## CHOH adsorbed on Ru(0001) precovered with hexafluoroacetylacetonate at 1.3 per nm², 1.59 nm² cell, hfac: hexafluoroacetylacetonate
r2SCAN+rVV10//rev-vdW-DF2 results
remark: the same calculation in rev-vdW-DF2 missed its lab check on clean surfaces
ΔE_f (vs. CH4(g), H2O(g), H2(g)): 1.05 eV

## amorphous InGaZnO4 with a low mass density of 5.24 g cm⁻³, Ga atom (with a share of the trapped electrons; neighbours O at 1.86, 1.89 and 1.95 Å; nearest metal Ga at 2.58 Å; 1.44 Å from the defect) at an O vacancy with one H 2.1 Å away (charge -1; as H on metal; the missing O was bonded to 2 Ga and 1 Zn; the metals nearest to the vacant site are Ga at 1.4 Å, Ga at 1.4 Å, Zn at 1.9 Å, Ga at 3.8 Å and In at 3.8 Å)
LAK ΔSCF on r2SCAN geometries results
remark: not checked against measurements; a learned potential made the glass; metals trap two of the electrons, and in HSE06 such forms are almost never as stable as charge +1; without the cell's charged background, about 0.2 eV higher per unit of positive charge
Ga 2p XPS binding energy shift vs. the mean over Ga atoms in the defect-free film: -0.41 eV